Computed values

aluminum iridium oxide (Al2IrO5) in C2/c was studied in DFT-r2SCAN, where its formation enthalpy equals -2.35 eV per atom.